formula  system  functional  remark  energy gained on binding a free H atom with the Fermi level at the top of the 4H-SiC valence band [eV]
N on C's site with added H near the interface of nitrided SiO2 on the polar faces of 4H-SiC  6.4 Å from interface 1 into the 4H-SiC, Si-face (0001) 4H-SiC in contact with nitrided SiO2  r2SCAN  one site in one model; its depth differs with its charge; not checked against measurements  0.92